Simulation summary

## the reaction Ni(iPr-dad)2* → Ni(CH3CH(CH3)NCHCHNC(CH3)CH3)(iPr-dad)* + H* on Ni/Si-terminated NiSi(111), iPr-dad: 1,4-diisopropyl-1,4-diazabutadiene
harmonic transition-state theory on RPBE//rev-vdW-DF2 results
remark: the reactant is unbound in this method, so this means little
decadic logarithm of the forward rate coefficient in s⁻¹ at 200 °C: 13.0
decadic logarithm of the forward rate coefficient in s⁻¹ at 300 °C: 13.1
decadic logarithm of the forward rate coefficient in s⁻¹ at 400 °C: 13.1

## bare Cu(111) vs. a-HfO₂ (6.7 OH/nm²), initial uptake of HfCl4 after the inhibitor bis(dimethylamino)dimethylsilane (100 Pa; a layer with a one-molecule gap in each cell wherever it stays), precursor at 10 Pa
transition-state theory on rev-vdW-DF2//r2SCAN+rVV10 (no better than guessing on published processes) results
remark: this method missed its lab check on sticking probabilities; first steps on ideal surfaces, not a film's selectivity; one patch of a glass that a learned potential made; the limits are for a further step that takes 1 s or no time; this approach missed its lab check on selectivity; uptake on HfO2 may be too high
lower limit of log10 r_uptake(Cu(111)) − log10 r_uptake(HfO₂) at 150 °C: -8.8
lower limit of log10 r_uptake(Cu(111)) − log10 r_uptake(HfO₂) at 250 °C: -10.2
lower limit of log10 r_uptake(Cu(111)) − log10 r_uptake(HfO₂) at 350 °C: -11.1
maximum log10 ratio of uptake rates, Cu(111) over HfO₂, at 150 °C (upper bound): 0.0
maximum log10 ratio of uptake rates, Cu(111) over HfO₂, at 250 °C (upper bound): 0.0
maximum log10 ratio of uptake rates, Cu(111) over HfO₂, at 350 °C (upper bound): -0.1